Calculated properties

r²SCAN predicts that P on the O site (PO) (4-fold site) in γ-Ba4Ta2O9 (P63/m, No. 176) (sublattice concentration 1/18) (remark: doubtful: differences from other cells or methods may come from unequal k-meshes, smearings or other settings) has a largest local spin magnetic moment μ_spin of 0.508 μB.